crystal  symmetry  theory  result
La-Zr-Sn compound La₄ZrSn₃  I4/mcm  DFT (r2SCAN)  Zr spin moment magnitude (with SOC) 0.66 μB; total spin magnetic moment with spin-orbit coupling 2.16 μB per formula unit
TlCuCrS3  P21/m  DFT (r2SCAN)  Cr spin moment magnitude (with SOC) 2.64 μB; total spin magnetic moment with spin-orbit coupling 2.28 μB per formula unit
V-Ni-Rh-Pt compound VNiRhPt  I4̄m2  DFT (r2SCAN)  V spin moment magnitude (with SOC) 0.47 μB; Ni spin moment magnitude (with SOC) 0.43 μB
Ir2MoSi  P4/mmm  DFT (r2SCAN)  Mo spin moment magnitude (with SOC) 0.72 μB